hexagonal gallium(III) nitride, complex of a substitutional Fe impurity at the Ga site and a N vacancy, charge +2, spin 2, about Cs symmetry, nucleus: Ga with 4 N at 1.94 to 1.96 Å, 3.2 Å from the atom with the most spin, mean of 2 alike by HSE06 (remark: the isotropic part lacks core polarization) → A_iso(⁶⁹Ga) 12.6 MHz, anisotropic part (A∥ − a_iso)/2 of the ⁶⁹Ga hyperfine interaction 1.31 MHz